DFT results

HSEsol run on BaPdS2, (110) film, about 11 Å thick, with Sr for the outermost Ba finished: ionization potential = 4.63 eV
SevenNet-l3i5 (machine-learned potential) run on Nb4Co3Rh (Fmm2) finished: volume = 14.9 Å³/atom